When an m-ZrO2 (010) slab in vacuum (P21/c, 6 cation layers) (under +1.5% biaxial strain, clean surfaces) is calculated with HSE06 on r2SCAN+rVV10 geometries (remark: not checked against measurements; the k-mesh can miss a band edge), the VBM depth below the mean vacuum level of the two faces is 8.79 eV, the electron affinity χ (two-surface average) is 3.73 eV and the calculated band gap Eg (counting any surface states) is 5.06 eV. When a free-standing (101)-oriented anatase TiO2 film (I41/amd, 2 cation layers thick) (nothing adsorbed on either face) is calculated with r2SCAN+rVV10 (remark: not checked against measurements; the k-mesh can miss a band edge), the VBM depth below the mean vacuum level of the two faces is 8.01 eV, the electron affinity χ (two-surface average) is 4.74 eV and the calculated band gap Eg (counting any surface states) is 3.27 eV. When a free-standing (0001) film of 12 cation layers cut from layered hexagonal (P63/mmc) AlN (bare slab, Miller indices for a 3.3 × 3.3 × 4.1 Å cell) is calculated with r2SCAN+rVV10 (remark: not checked against measurements; the k-mesh can miss a band edge), the VBM depth below the mean vacuum level of the two faces is 5.22 eV, the electron affinity χ (two-surface average) is 1.51 eV and the calculated band gap Eg (counting any surface states) is 3.71 eV. When a polar o-phase (Pca21) HfO2 (001) film with 6 layers of metal ions and vacuum on both sides (bulk polarization along c, both surfaces with 2 H2O adsorbed apiece per 26 Å² cell, surface polarity assigned as cleaved) is calculated with HSE06 on r2SCAN+rVV10 geometries (remark: not checked against measurements; the film left that phase as it relaxed, and what it became depends on the search; sensitive to the arrangement of H; the k-mesh can miss a band edge), the ionisation potential at the positive polar surface is 7.83 eV, the IP (P⁻ surface) is 7.82 eV, the depth of the conduction band minimum below the vacuum level of the positive polar face is 2.06 eV, the electron affinity (EA) on the face with negative polarisation charge is 2.05 eV and the calculated band gap Eg (counting any surface states) is 5.77 eV. We ran r2SCAN+rVV10 on an m-Hf0.5Zr0.5O2 (001) slab in vacuum (P21/c, 6 cation layers) (Hf/Zr in alternate layers, double-sided adsorption, 2 H2O per side, cell area 27 Å²) (remark: not checked against measurements; sensitive to the arrangement of H; the k-mesh can miss a band edge) and found that its ionization potential (IP) at the face with the higher vacuum level is 6.52 eV, its ionisation energy on the lower-vacuum-level side is 6.27 eV, its electron affinity referenced to the higher of the slab's two vacuum levels is 2.15 eV, its electron affinity (EA) on the lower-vacuum-level side is 1.90 eV and its calculated band gap Eg (counting any surface states) is 4.36 eV. When a free-standing (001) film of 10 cation layers cut from α-PbO2-type (Pbcn) GeO2 (indexed on a 4.3 × 5.3 × 4.8 Å cell, bare) is calculated with one-shot HSE06 on r2SCAN+rVV10 orbitals and geometries (remark: not checked against measurements; the k-mesh can miss a band edge), the VBM depth below the mean vacuum level of the two faces is 8.80 eV, the electron affinity χ (two-surface average) is 4.88 eV and the calculated band gap Eg (counting any surface states) is 3.92 eV. We ran r2SCAN+rVV10 on a free-standing (11-20) film of 14 cation layers cut from wurtzite (P63mc) ZnO (bare) (remark: not checked against measurements; the k-mesh can miss a band edge) and found that its VBM depth below the mean vacuum level of the two faces is 6.24 eV, its electron affinity χ (two-surface average) is 4.89 eV and its calculated band gap Eg (counting any surface states) is 1.35 eV. When a free-standing (101) film of 6 cation layers cut from tetragonal (P42/nmc) HfO2 (indexed on a 3.6 × 3.6 × 5.2 Å cell, 1×2 cell, bare, doped with 2 La for Hf and 1 O vacancy per 89 Å² cell, dopants in the outermost cation layer) is calculated with r2SCAN+rVV10 (remark: not checked against measurements; the doped film is only metastable; the k-mesh can miss a band edge), the ionization potential (IP) at the face nearest the dopants is 6.55 eV, the IP (far surface) is 7.17 eV, the electron affinity (EA) at the face closest to the dopants is 1.70 eV, the χ (surface far from the dopants) is 2.31 eV and the calculated band gap Eg (counting any surface states) is 4.85 eV.